Simulation summary

We ran PBEsol on substitutional Hf on the La site in rubidium lanthanum chloride Rb3LaCl6 (#148) (site fraction 1/4) and found that its net spin magnetic moment per cell is 1 μB and its highest spin moment of any atom is 0.513 μB.

We ran HSE06 on Rb2KOCl(1 1 0) (#63) (d_slab = 11.8 Å) and found that its electron affinity χ is 0.90 eV.